[EAM (force field)] Zr2Ti2CoPt (space group C2/m), (100) plane strained biaxially by +1%: energy relative to the unstrained cell = 1.690 meV/atom, mean in-plane stress, positive in tension = 1.503 GPa